- Ga6NiCa(102) (#123), Ga termination above 2 Ga: r2SCAN vertical relaxation of surface gallium (negative towards the centre of the slab) -0.34 Å
- MoTaC(001) (#129), TaC termination above Mo: r2SCAN vertical relaxation of surface tantalum (negative towards the centre of the slab) -0.16 Å, vertical relaxation of surface carbon (negative towards the centre of the slab) 0.08 Å
- FeSiO3 (C2/c), (110) surface, ending in O over Fe: r2SCAN+U vertical relaxation of surface oxygen (negative towards the centre of the slab) 0.07 Å
- YGe3(131) (#63), 2 Ge termination above Ge: r2SCAN vertical relaxation of surface germanium (negative towards the centre of the slab) -0.17 Å
- HoB12 (Fm-3m), (110) surface, ending in half a plane of HoB2 over 5 B: r2SCAN vertical relaxation of surface holmium (negative towards the centre of the slab) -0.11 Å, vertical relaxation of surface boron (negative towards the centre of the slab) -0.05 Å
- BaTa2O11P2(0001) (#166), half a plane of Ba termination above O: r2SCAN vertical relaxation of surface barium (negative towards the centre of the slab) -0.36 Å
- AlGa2Ca8(010) (#12), AlGa2Ca8 termination above AlGa2Ca8: r2SCAN vertical relaxation of surface aluminum (negative towards the centre of the slab) -0.10 Å, vertical relaxation of surface gallium (negative towards the centre of the slab) -0.42 Å
- Sr2ZnBi2 (Ibam), (110) surface, ending in Sr over Bi: r2SCAN+rVV10 vertical relaxation of surface strontium (negative towards the centre of the slab) -0.22 Å
- CoRb2Cl4(101) (#62), 2 Cl termination above Rb: r2SCAN+U+rVV10 vertical relaxation of surface chlorine (negative towards the centre of the slab) 0.00 Å
- Sn4Pd(110) (#68), Sn termination above Sn and Pd: r2SCAN vertical relaxation of surface tin (negative towards the centre of the slab) -0.25 Å
- IrSiTe(100) (#14), Te termination above Ir: r2SCAN vertical relaxation of surface tellurium (negative towards the centre of the slab) 0.15 Å
- W3Y2Ba6O18(0001) (#166), Ba termination above 3 O: r2SCAN vertical relaxation of surface barium (negative towards the centre of the slab) -0.25 Å
- ordered Hg0.75Cd0.25Te(010) (#31), HgCdTe2 termination above Hg2Te2: r2SCAN+rVV10 vertical relaxation of surface tellurium (negative towards the centre of the slab) 0.26 Å, vertical relaxation of surface cadmium (negative towards the centre of the slab) -0.72 Å, vertical relaxation of surface mercury (negative towards the centre of the slab) -0.70 Å
- Fe2SrOS2(031) (#59), half a plane of O termination above 2 S: r2SCAN vertical relaxation of surface oxygen (negative towards the centre of the slab) -0.17 Å
- MnSrSbF(110) (#129), half a plane of MnF termination above SrSb: r2SCAN vertical relaxation of surface manganese (negative towards the centre of the slab) -0.19 Å, vertical relaxation of surface fluorine (negative towards the centre of the slab) -0.36 Å
- CuZr3(110) (#123), CuZr3 termination above CuZr3: r2SCAN vertical relaxation of surface copper (negative towards the centre of the slab) -0.17 Å
- MnNiBi2O6(010) (#14), O termination above O: r2SCAN+U vertical relaxation of surface oxygen (negative towards the centre of the slab) -0.08 Å
- IrF3(10-10) (#167), IrF3 termination above IrF3: r2SCAN vertical relaxation of surface iridium (negative towards the centre of the slab) -0.05 Å
- xenotime YPO4 (I41/amd), (110) surface, ending in 2 O over YP: r2SCAN vertical relaxation of surface oxygen (negative towards the centre of the slab) 0.04 Å
- VOF3(010) (#14), O termination above F and F: r2SCAN+rVV10 vertical relaxation of surface oxygen (negative towards the centre of the slab) 0.07 Å
- Ga3PdMg3(20-1) (#12), Mg termination above Mg and Mg: r2SCAN vertical relaxation of surface magnesium (negative towards the centre of the slab) -0.33 Å
- L12 InSc3(110), half a plane of ScIn termination above 2 Sc: r2SCAN vertical relaxation of surface scandium (negative towards the centre of the slab) -0.14 Å, vertical relaxation of surface indium (negative towards the centre of the slab) -0.22 Å
- Zr3C2O (C2/m), (001) surface, ending in half a plane of CO2 over 3 Zr: r2SCAN vertical relaxation of surface oxygen (negative towards the centre of the slab) -0.32 Å, vertical relaxation of surface carbon (negative towards the centre of the slab) -0.28 Å
- ε-Fe2N(10-10), Fe2N termination above Fe2N and Fe2N: r2SCAN vertical relaxation of surface iron (negative towards the centre of the slab) -0.19 Å, vertical relaxation of surface nitrogen (negative towards the centre of the slab) 0.04 Å
- Li2Nb4O11 (C2/m), (40-1) surface, ending in O over Li (out of LiO), half a plane of Nb, 2 O, O (out of LiO) and Nb: r2SCAN+rVV10 vertical relaxation of surface oxygen (negative towards the centre of the slab) -0.01 Å
- scheelite-type MoBaO4(101) (#88), Ba termination above O: r2SCAN vertical relaxation of surface barium (negative towards the centre of the slab) -0.28 Å
- VSrHTeO6(001) (#14), H termination above O (out of TeO), O, O, Te (out of TeO) and VO: r2SCAN vertical relaxation of surface hydrogen (negative towards the centre of the slab) 0.18 Å
- SrCoC2O6(10-2) (#2), O termination above O and SrCoC2O2: r2SCAN+U vertical relaxation of surface oxygen (negative towards the centre of the slab) -0.28 Å
- Na2CO3 (C2/m), (001) surface, ending in half a plane of Na over O: r2SCAN vertical relaxation of surface sodium (negative towards the centre of the slab) -0.03 Å
- Nb2BaO6(100) (#55), O termination above O and O: r2SCAN vertical relaxation of surface oxygen (negative towards the centre of the slab) -0.08 Å
- CuFe2InSe4 (I-42m), (001) surface, ending in half a plane of Fe over 2 Se: r2SCAN vertical relaxation of surface iron (negative towards the centre of the slab) -2.52 Å
- UP4S12(110) (#88), half a plane of S termination above half a plane of S, S, P, P, S, S, S, U, S, S, S, P, P, S and 2 S: r2SCAN+rVV10 vertical relaxation of surface sulfur (negative towards the centre of the slab) -0.04 Å